Simulation summary

## Cr6MoV5 [Cmmm, no. 65]
r2SCAN results
vanadium 3d occupation number per atom: 3.9
occupied V 3d band centre relative to EF: -1.56 eV
molybdenum 4d occupation number per atom: 5.3
occupied Mo 4d band centre relative to EF: -2.53 eV
chromium 3d occupation number per atom: 5.2
occupied Cr 3d band centre relative to EF: -1.65 eV

## Sn4GaMg3Sr2 [P-4m2, no. 115]
r2SCAN results
tin 5p occupation number per atom: 3.7
occupied Sn 5p band centre relative to EF: -2.43 eV

## Fe4Ni15Rh [P4/mmm]
r2SCAN results
iron 3d occupation number per atom: 6.6
occupied Fe 3d band centre relative to EF: -3.79 eV
nickel 3d occupation number per atom: 8.8
occupied Ni 3d band centre relative to EF: -2.49 eV
rhodium 4d occupation number per atom: 8.4
occupied Rh 4d band centre relative to EF: -3.20 eV

## InSc3Cu3Ba3O12 [I222, no. 23]
r2SCAN+U results
indium 5s occupation number per atom: 0.5
centre of gravity of the occupied In 5s states with respect to the top of the valence band: -5.14 eV
indium 5p occupation number per atom: 0.8
centre of gravity of the occupied In 5p states with respect to the top of the valence band: -3.49 eV
oxygen 2p occupation number per atom: 5.1
centre of gravity of the occupied O 2p states with respect to the top of the valence band: -2.33 eV

## Al2MgI8 [C2/m, no. 12]
r2SCAN+rVV10 results
aluminum 3p occupation number per atom: 1.8
iodine 5p occupation number per atom: 5.3
centre of gravity of the occupied I 5p states with respect to the top of the valence band: -1.53 eV

## La4Rh4O11 [Pm]
r2SCAN results
lanthanum 5d occupation number per atom: 1.2
centre of gravity of the occupied La 5d states with respect to the top of the valence band: -4.17 eV
lanthanum 4f occupation number per atom: 0.2
centre of gravity of the occupied La 4f states with respect to the top of the valence band: -2.94 eV
rhodium 4d occupation number per atom: 7.4
centre of gravity of the occupied Rh 4d states with respect to the top of the valence band: -2.58 eV

## Y3ScAl8 [P3m1]
r2SCAN results
yttrium 4d occupation number per atom: 2.2
occupied Y 4d band centre relative to EF: -1.85 eV
scandium 3d occupation number per atom: 1.8
occupied Sc 3d band centre relative to EF: -1.30 eV
aluminum 3p occupation number per atom: 2.3
occupied Al 3p band centre relative to EF: -3.13 eV

## In2IrBa3 [C2/c, no. 15]
r2SCAN results
barium 5p occupation number per atom: 6.0
occupied Ba 5p band centre relative to EF: -14.12 eV
iridium 5d occupation number per atom: 8.5
occupied Ir 5d band centre relative to EF: -1.98 eV
indium 5s occupation number per atom: 1.4
occupied In 5s band centre relative to EF: -5.53 eV

## In2MgF4 [I4/mmm, no. 139]
r2SCAN results
indium 5s occupation number per atom: 1.8
centre of gravity of the occupied In 5s states with respect to the top of the valence band: -1.63 eV
indium 5p occupation number per atom: 0.5
centre of gravity of the occupied In 5p states with respect to the top of the valence band: -3.58 eV
fluorine 2p occupation number per atom: 5.7
centre of gravity of the occupied F 2p states with respect to the top of the valence band: -3.86 eV

## TiLiK2P2 [Ibam, no. 72]
r2SCAN results
potassium 3p occupation number per atom: 6.0
centre of gravity of the occupied K 3p states with respect to the top of the valence band: -15.26 eV
titanium 3d occupation number per atom: 2.8
centre of gravity of the occupied Ti 3d states with respect to the top of the valence band: -1.76 eV
phosphorus 3p occupation number per atom: 4.5
centre of gravity of the occupied P 3p states with respect to the top of the valence band: -2.30 eV

## PbOs2Ce6 [C2/m, no. 12]
r2SCAN results
cerium 5d occupation number per atom: 2.4
occupied Ce 5d band centre relative to EF: -1.91 eV
cerium 4f occupation number per atom: 1.1
occupied Ce 4f band centre relative to EF: -0.62 eV
osmium 5d occupation number per atom: 6.8
occupied Os 5d band centre relative to EF: -2.43 eV

## Sn3Pd2RhScY2 [Amm2, no. 38]
r2SCAN results
palladium 4d occupation number per atom: 9.3
occupied Pd 4d band centre relative to EF: -3.50 eV
tin 5s occupation number per atom: 1.3
occupied Sn 5s band centre relative to EF: -7.91 eV
tin 5p occupation number per atom: 2.9
occupied Sn 5p band centre relative to EF: -2.91 eV

## Sn2CaBa2 [C2/m, no. 12]
r2SCAN results
barium 5p occupation number per atom: 6.0
occupied Ba 5p band centre relative to EF: -14.19 eV
tin 5s occupation number per atom: 1.7
occupied Sn 5s band centre relative to EF: -6.72 eV
tin 5p occupation number per atom: 4.0
occupied Sn 5p band centre relative to EF: -1.31 eV

## PtBa3O6 [C2/m, no. 12]
r2SCAN results
barium 5p occupation number per atom: 5.8
occupied Ba 5p band centre relative to EF: -11.36 eV
platinum 5d occupation number per atom: 7.1
occupied Pt 5d band centre relative to EF: -5.18 eV
oxygen 2p occupation number per atom: 5.1
occupied O 2p band centre relative to EF: -2.33 eV

## Al2Pd9Cr [P4/mmm, no. 123]
r2SCAN results
chromium 3d occupation number per atom: 4.8
occupied Cr 3d band centre relative to EF: -1.86 eV
palladium 4d occupation number per atom: 9.3
occupied Pd 4d band centre relative to EF: -2.85 eV
aluminum 3p occupation number per atom: 1.9
occupied Al 3p band centre relative to EF: -3.96 eV

## YYbCl6 [C2, no. 5]
r2SCAN+rVV10 results
ytterbium 5d occupation number per atom: 1.8
ytterbium 4f occupation number per atom: 13.1
centre of gravity of the occupied Yb 4f states with respect to the top of the valence band: -1.32 eV
yttrium 4d occupation number per atom: 1.6
chlorine 3p occupation number per atom: 5.4
centre of gravity of the occupied Cl 3p states with respect to the top of the valence band: -1.21 eV

## Pt12Pd3Cr [P4/mmm, no. 123]
r2SCAN results
chromium 3d occupation number per atom: 4.8
occupied Cr 3d band centre relative to EF: -2.24 eV
palladium 4d occupation number per atom: 9.2
occupied Pd 4d band centre relative to EF: -2.81 eV
platinum 5d occupation number per atom: 8.9
occupied Pt 5d band centre relative to EF: -3.40 eV

## Sn2CrBa3O9 [C2/m, no. 12]
r2SCAN+U results
barium 5p occupation number per atom: 5.9
centre of gravity of the occupied Ba 5p states with respect to the top of the valence band: -10.40 eV
chromium 3d occupation number per atom: 4.0
centre of gravity of the occupied Cr 3d states with respect to the top of the valence band: -2.91 eV
tin 5s occupation number per atom: 0.6
centre of gravity of the occupied Sn 5s states with respect to the top of the valence band: -7.02 eV

## Ca3Co4Sn4 [I-43m]
r2SCAN results
cobalt 3d occupation number per atom: 8.0
occupied Co 3d band centre relative to EF: -1.71 eV
tin 5s occupation number per atom: 1.6
occupied Sn 5s band centre relative to EF: -7.71 eV
tin 5p occupation number per atom: 3.4
occupied Sn 5p band centre relative to EF: -2.64 eV

## GaAsS4 [P21/c, no. 14]
r2SCAN+rVV10 results
gallium 4s occupation number per atom: 1.0
centre of gravity of the occupied Ga 4s states with respect to the top of the valence band: -7.46 eV
gallium 4p occupation number per atom: 1.7
arsenic 4s occupation number per atom: 1.4
centre of gravity of the occupied As 4s states with respect to the top of the valence band: -12.70 eV
arsenic 4p occupation number per atom: 2.7

## CuYb2BaO5 [Pnma, no. 62]
r2SCAN+U results
barium 5p occupation number per atom: 5.9
centre of gravity of the occupied Ba 5p states with respect to the top of the valence band: -11.19 eV
ytterbium 5d occupation number per atom: 1.3
centre of gravity of the occupied Yb 5d states with respect to the top of the valence band: -3.13 eV
ytterbium 4f occupation number per atom: 13.1
centre of gravity of the occupied Yb 4f states with respect to the top of the valence band: -1.48 eV

## Zr2HfSc3N6 [C2/m, no. 12]
r2SCAN results
scandium 3d occupation number per atom: 1.5
occupied Sc 3d band centre relative to EF: -4.05 eV
hafnium 5d occupation number per atom: 2.2
occupied Hf 5d band centre relative to EF: -4.78 eV
zirconium 4d occupation number per atom: 2.3
occupied Zr 4d band centre relative to EF: -4.43 eV

## Mn2CaSi2C [P4/mmm, no. 123]
r2SCAN results
manganese 3d occupation number per atom: 5.7
occupied Mn 3d band centre relative to EF: -2.99 eV
silicon 3p occupation number per atom: 3.3
occupied Si 3p band centre relative to EF: -3.46 eV
carbon 2p occupation number per atom: 3.4
occupied C 2p band centre relative to EF: -4.28 eV

## Ti2PaBa3O9 [P-3m1, no. 164]
r2SCAN results
titanium 3d occupation number per atom: 2.1
occupied Ti 3d band centre relative to EF: -4.86 eV
oxygen 2p occupation number per atom: 4.9
occupied O 2p band centre relative to EF: -5.00 eV

## Cr2N9H24I3 [P63/mmc, no. 194]
r2SCAN+rVV10 results
iodine 5p occupation number per atom: 5.7
centre of gravity of the occupied I 5p states with respect to the top of the valence band: -0.94 eV

## AgNiLa2C [P4/mmm, no. 123]
r2SCAN results
silver 4d occupation number per atom: 9.7
occupied Ag 4d band centre relative to EF: -5.36 eV
carbon 2p occupation number per atom: 3.3
occupied C 2p band centre relative to EF: -3.16 eV

## Ga7Ag2La3 [R-3m, no. 166]
r2SCAN results
gallium 4s occupation number per atom: 1.1
occupied Ga 4s band centre relative to EF: -6.32 eV
gallium 4p occupation number per atom: 2.1
occupied Ga 4p band centre relative to EF: -3.07 eV

## AgIr2Ba6 [P-31m, no. 162]
r2SCAN results
barium 5p occupation number per atom: 6.0
occupied Ba 5p band centre relative to EF: -13.93 eV
iridium 5d occupation number per atom: 8.9
occupied Ir 5d band centre relative to EF: -1.71 eV
silver 4d occupation number per atom: 9.9
occupied Ag 4d band centre relative to EF: -4.77 eV

## Pd2IrCoLa8 [P2/m, no. 10]
r2SCAN results
iridium 5d occupation number per atom: 7.9
occupied Ir 5d band centre relative to EF: -2.98 eV
palladium 4d occupation number per atom: 9.1
occupied Pd 4d band centre relative to EF: -3.74 eV

## Li3Tl3PtO8 [R-3m]
r2SCAN results
oxygen 2p occupation number per atom: 5.0
centre of gravity of the occupied O 2p states with respect to the top of the valence band: -2.72 eV

## CaIn2Bi [I-4m2]
r2SCAN+rVV10 results
bismuth 6p occupation number per atom: 3.5
occupied Bi 6p band centre relative to EF: -2.60 eV

## CsC6 [P63/mmc, no. 194]
r2SCAN results
cesium 5p occupation number per atom: 5.9
occupied Cs 5p band centre relative to EF: -11.12 eV
carbon 2p occupation number per atom: 2.9
occupied C 2p band centre relative to EF: -7.84 eV